Simulation summary

Zn₃P₂O₈ (C2/c, monoclinic), uniaxial strain ε = -1.2% along [001]
functional: DFT (PBE)
computed min. direct gap: 3.426 eV

In3AsSb2 (I-4m2)
functional: DFT (PBE)
volume per atom: 34.6 Å³/atom